DFT results

cubic CaF2, phosphorus substituting for fluorine (PF)
functional: DD-RSH-CAM
displacement of the P atom from the lattice site (charge +1): 2.50 Å